the reaction Rh(cod)(Cp)* → Rh(cyclo[CCHCHCHCH])(cod)* + H* on Rh(111) precovered with 5.1 O per nm² (1.57 nm² cell, cod: 1,5-cyclooctadiene) was studied in optB88-vdW//rev-vdW-DF2 (remark: the same calculation in rev-vdW-DF2 missed its lab check on clean surfaces' barriers; the barrier may be too high, as the path starts above the reactants' lowest state), where its activation energy from the adsorbed reactant equals 0.56 eV and its difference in gas-referenced transition-state energy between the covered and clean surfaces (covered − clean) equals 0.09 eV.
Within r2SCAN+rVV10, the reaction Si-CH3 + HBr → Si-Br + CH4 of one molecule with one Si-CH3 bond in organosilicate glass (SiCOH) with two methyl groups to three Si (modelled as Si27C18O45H54) (at one 1.83 Å bond picked as typical, with the attacked Si bonded to 3 O and 1 C, and the leaving C to 3 H and 1 Si at angles of 109°, 110° and 113° to the bond, at the transition state) (remark: the glass is a bond-switching model; other bonds change too) is found to have a Bader charge on Si at the site of attack of 3.15 e, an atoms-in-molecules (AIM) net charge of the leaving carbon of -0.44 e, an AIM charge on the bromine atom from the reactant molecule of -0.63 e and a partial charge (Bader) on the transferred H of 0.02 e.
*CH₂NC(CH₃)NC → *CHNC(CH₃)NC + *H over Ru(0001) was studied in RPBE//rev-vdW-DF2, where its activation energy from the adsorbed reactant equals 0.36 eV.
gaseous TiMeCl (name: chloro(methyl)titanium) was studied in ωB97X-D3(BJ), where its zero-point vibrational energy equals 0.940 eV, its lowest normal-mode frequency (harmonic) equals 88 cm^-1 and its highest vibrational frequency in the harmonic approximation equals 3126 cm^-1.
the aqueous conversion of [Cu(C4H5O6)(H2O)5]⁺ (octahedral, doublet, ligand bound by 1 carboxyl O, protonated at alcohol O ×2 and carboxyl O) to [Cu(C4H5O6)(H2O)3]⁺ (octahedral, doublet, ligand bound by 1 alcohol OH and 2 carboxyl O, protonated at alcohol O, carboxyl O and coordinated alcohol O) (balanced by liquid water; ligand, in any protonation state: L-tartrate) was studied in LC-ωPBE-D3(BJ)/SMD//B3LYP-D4 with no outer waters (remark: not checked against measurements), where its ΔG⦵ at 25 °C equals -11.8 kJ mol⁻¹.
Within ωB97M-V//r2SCAN+rVV10, the reaction AlI* + 2 F* → Al vacancy + AlF2I(g) at a top Al atom (originally bonded to 2 O and 2 F) on non-crystalline Al₂O₃ with 7.2 F atoms per square nanometre (1.11 nm² surface cell) (remark: not checked against measurements; one patch of a glass that a learned potential made; the surface is metastable, as it has a lower form) is found to have an etch product desorption energy of 3.16 eV.
Within LAK on r2SCAN geometries, an O atom (bonded to 4 In; 2.73 Å from the defect) at interstitial H (charge -1; as a hydroxyl; nearest metals Zn at 2.0 Å, In at 2.4 Å, In at 2.7 Å, In at 2.7 Å and In at 3.0 Å) in In-Zn-O in the amorphous phase (In:Zn at. ratio 1:1) (remark: such values missed their lab check; a learned potential made the glass; metals trap two of the electrons, and in HSE06 such forms are almost never as stable as charge +1) is found to have an oxygen-17 quadrupolar coupling C_Q of -2.09 MHz.
yttrium-doped Hf₀.₅Zr₀.₅O₂ in the polar Pca2_1 phase, Y on 12.5% of cation sites with compensating V_O on 3.12% of O sites (0 GPa, one Hf₁₄Zr₁₄Y₄O₆₂ quasirandom supercell, lowest of the unconstrained ferroelectric switching paths found, 32 formula units) was studied in HSE06 on r2SCAN+rVV10 geometries (remark: not checked against measurements), where its ferroelectric switching energy barrier equals 66.8 meV per formula unit.
In the lab, TiN (Fm-3m) shows a work function of 3.74 eV (approximate value). The (201) surface of TiN (space group Fm-3m) (unreconstructed, vicinal to (100)) was studied in RPBE on rescaled PBEsol geometries (remark: not checked against measurements), where its work function φ equals 2.82 eV.
a free-standing (001) film of 3 cation layers cut from polar orthorhombic (Pca21) HfO2 (polar axis c, bare) was studied in r2SCAN on r2SCAN+rVV10 geometries (remark: not checked against measurements; it may have no barrier to the lower form; only metastable), where its ΔE_vac (P+ surface minus P− surface) equals -2.64 eV.
*CHNH₂ → *CHNH + *H over Co(0001) was studied in RPBE//rev-vdW-DF2, where its activation energy from the adsorbed reactant equals 0.94 eV.
Within B2GP-PLYP-D3(BJ)//ωB97X-D3(BJ), the gas-phase dissociation BMe(OMe)2 → B(OMe)2 + CH3 (remark: not checked against measurements) is found to have a bond dissociation energy at 0 K of 4.40 eV.
Within RPBE, adsorption structure of O₂ on unterminated cubic TaN(100), distorted (non-dissociative adsorption, θ = 0.65 nm⁻²) (remark: the same calculation in r2SCAN+rVV10 missed its lab check; the thin slab distorts; the surface is metastable, as it has a lower form; at best metastable, as a reacted form is lower in r2SCAN+rVV10) is found to have an E_ads (negative for stable adsorption) of -3.27 eV.
Within r2SCAN+rVV10, a gain peak (mostly the antisymmetric C-H stretch of CH3 bonded to Si) in the infrared difference spectrum (after less before, reacting groups only, field normal to the surface, 20 cm-1 line width) of the step O-H* + SiMe3Cl → O-SiMe2Cl* + CH4 on a-SiO₂ terminated by OH at an areal density of 4.1 nm⁻² (cell area 1.5 nm²) (remark: not checked against measurements; one small patch, and a learned potential made the glass; the product may have lower forms) is found to have an infrared intensity per cell of a single line as high as the gain peak of 2.3 km/mol.
TiCl* dissociation to Ti* and Cl* on the Al-terminated Al₃Ti(110) surface was studied in harmonic transition-state theory on RPBE//rev-vdW-DF2, where its decadic logarithm of the forward rate coefficient in s⁻¹ at 200 °C equals 0.6, its decadic logarithm of the forward rate coefficient in s⁻¹ at 300 °C equals 2.7, its decadic logarithm of the forward rate coefficient in s⁻¹ at 400 °C equals 4.1 and its log10 of the site-normalized backward rate constant in s⁻¹ at unit coverages, 300 °C equals 12.2.
A Ga atom (with a share of the trapped electrons; neighbours O at 1.92, 1.97, 2.00 and 2.10 Å; nearest metal Ga at 2.43 Å; 5.37 Å from the defect) at interstitial H (charge -1; as a hydroxyl; nearest metals Ga at 2.4 Å, Ga at 2.4 Å, Ga at 2.5 Å, Ga at 2.8 Å and Ga at 3.2 Å) in amorphous Ga2O3 was studied in r²SCAN (remark: such values missed their lab check; a learned potential made the glass; metals trap two of the electrons, and in HSE06 such forms are almost never as stable as charge +1; includes a lasting rearrangement of the glass; the sign means little, as η is near 1), where its ⁷¹Ga quadrupolar coupling constant C_Q equals -21.4 MHz and its asymmetry parameter η of the electric field gradient tensor equals 0.98.
a free-standing (111) film of 5 cation layers cut from polar orthorhombic (Pca21) Hf0.5Zr0.5O2 (polar axis c, Hf and Zr in alternate planes, with 1 × (NH2⁻ added on the positive face and H⁺ added on the negative face) per 45 Å² cell) was studied in r2SCAN+rVV10 (remark: not checked against measurements), where its mean cation–anion bond length in cation layer 1 (numbered from the positively polarized face) equals 2.146 Å, its mean cation–anion bond length in cation layer 2 (numbered from the positively polarized face) equals 2.139 Å, its mean cation–anion bond length in cation layer 3 (numbered from the positively polarized face) equals 2.140 Å, its mean cation–anion bond length in cation layer 4 (numbered from the positively polarized face) equals 2.139 Å and its mean cation–anion bond length in cation layer 5 (numbered from the positively polarized face) equals 2.119 Å.
Within scalar-relativistic r2SCAN, a pair of neutral B and Cr atoms in vacuum (interaction energy as a fraction of the bare internuclear repulsion, lowest state identified) (remark: not checked against measurements) is found to have a ratio of the interatomic potential to the unscreened nuclear Coulomb repulsion at 0.35 Å of 0.151, a ratio of the interatomic potential to the unscreened nuclear Coulomb repulsion at 0.4 Å of 0.123, a ratio of the interatomic potential to the unscreened nuclear Coulomb repulsion at 0.45 Å of 0.102, a ratio of the interatomic potential to the unscreened nuclear Coulomb repulsion at 0.5 Å of 0.0856, a ratio of the interatomic potential to the unscreened nuclear Coulomb repulsion at 0.6 Å of 0.0582 and a ratio of the interatomic potential to the unscreened nuclear Coulomb repulsion at 0.7 Å of 0.0379.
Within ωB97M-V//ωB97X-D3(BJ), gaseous ZnCl2(CO) (name: carbonyldichlorozinc) is found to have a cation relaxation energy (E_relaxed − E_neutral geometry) of -0.75 eV and a change in anion energy upon geometry optimization from the neutral structure of -1.23 eV.
the reaction Ni(dmap)2(g) + 1/3 Si3H8(g) → NiSi(s) + 2 CH3N(CH3)CH2C(CH3)O(g) + 7/3 H2(g) (dmap: 1-dimethylamino-2-propoxide) was studied in rev-vdW-DF2 (remark: this method missed its lab check, putting depositions too far uphill), where its electronic contribution to the reaction energy equals -0.24 eV, its Gibbs free energy of reaction at 200 °C and 1 bar partial pressure of each gas equals -2.96 eV, its Gibbs free energy of reaction at 300 °C and 1 bar partial pressure of each gas equals -3.44 eV and its Gibbs free energy of reaction at 400 °C and 1 bar partial pressure of each gas equals -3.93 eV.
the elementary step Al(N(CH₃)₂)F* → F* + Al(N(CH₃)₂)* on the Al/Co termination of CoAl(110) was studied in harmonic transition-state theory on rev-vdW-DF2 (remark: this method missed its lab check on barriers), where its decadic logarithm of the forward rate coefficient in s⁻¹ at 200 °C equals 3.3, its decadic logarithm of the forward rate coefficient in s⁻¹ at 300 °C equals 5.2, its decadic logarithm of the forward rate coefficient in s⁻¹ at 400 °C equals 6.4 and its log10 of the site-normalized backward rate constant in s⁻¹ at unit coverages, 300 °C equals 11.7.
An O atom (neighbours Ga at 1.91 Å (which has 3 O), Zn at 2.09 Å (3 O), In at 2.17 Å (5 O), In at 2.44 Å (6 O); 2.62 Å from the defect) at an O vacancy holding one H (charge 0; as H on metal; the missing O was bonded to 2 Ga and 1 Zn; nearest metals Zn at 1.7 Å, Ga at 1.7 Å, Ga at 2.7 Å, Ga at 3.6 Å and In at 3.8 Å) in InGaZnO₄ in a low-density amorphous state at 4.75 g/cm³ was studied in LAK on r2SCAN geometries (remark: a learned potential made the glass; it may ionize in a larger cell; this form is never the stable one in HSE06), where its spin-up minus spin-down s-electron count in the atomic PAW sphere equals 0.009 electrons and its α minus β p-electron population in the atom's PAW sphere equals 0.060 electrons.
Within transition-state theory on r2SCAN+rVV10, the reaction MoCl5 → MoCl4* + Cl* at a full inhibitor layer of butanethiol (bound by BuSH → C4H9S* + ½ H2; 6.1 per nm²), less one molecule per cell, on clean copper (111) surface (surface cell area 1.48 nm², p = 10 Pa) (remark: not checked against measurements; each molecule is taken to wait as the bound ion; from a constrained structure, not a true saddle; includes a rearrangement of the surface; the adsorbed precursor is ionized, so this holds only at about one per cell; the inhibitors move aside, over an unknown barrier; the product can fall back, so it assumes a further step that takes 1 s; the top may be a constrained point on the way into the layer; with estimated vibrations) is found to have a base-10 logarithm of the per-site net rate in s⁻¹ at 250 °C, assuming no competing reactions of 2.7, a base-10 logarithm of the per-site net rate in s⁻¹ at 400 °C, assuming no competing reactions of 1.3 and a base-10 logarithm of the per-site net rate in s⁻¹ at 550 °C, assuming no competing reactions of -1.3.
Within detailed balance with unit sticking on r2SCAN+rVV10//rev-vdW-DF2, adsorbed Al(CH₃)I₂ on Al-terminated θ-CuAl₂(001) (remark: the same calculation in rev-vdW-DF2 missed its lab check on binding energies) is found to have a desorption rate constant at 200 °C, log10(k/s⁻¹) of -2.1, a desorption rate constant at 300 °C, log10(k/s⁻¹) of 1.2 and a desorption rate constant at 400 °C, log10(k/s⁻¹) of 3.6.